crystal	space group	system	method	result
La₅PS₄	I4/mmm	-	r2SCAN+rVV10	mass density 5.51 g cm⁻³; formation energy ΔE_cp relative to the most competing phases 10 meV atom⁻¹; atomisation energy per atom 6.06 eV atom⁻¹; electronic density of states at the Fermi level N(E_F) 0.46 per eV per atom
Dy-Cr-Ga compound Dy₄CrGa₁₂	Im3̄m	(111) slab	RPBE	DFT-RPBE adsorption energy E_ads of N -0.96 eV